Crystal; System; Method; Remark; ²H quadrupole coupling constant C_Q [MHz]; Quadrupolar asymmetry
amorphous InGaZnO4 of low density (4.75 g/cm³); "H atom (neighbours In at 1.72 Å (which has 4 O), Zn at 2.15 Å (4 O); nearest O at 2.29 and 2.68 Å) at an O vacancy holding one H (charge -1; as H on metal; the missing O was bonded to 3 In; nearest metals In at 1.6 Å, In at 1.9 Å, In at 2.1 Å, Zn at 3.0 Å and Zn at 3.3 Å)"; HSE06 on r2SCAN geometries; "such values missed their lab check, which had only other elements; a learned potential made the glass; it may ionize in a larger cell; metals trap two of the electrons, and in HSE06 such forms are almost never as stable as charge +1"; 0.073; 0.03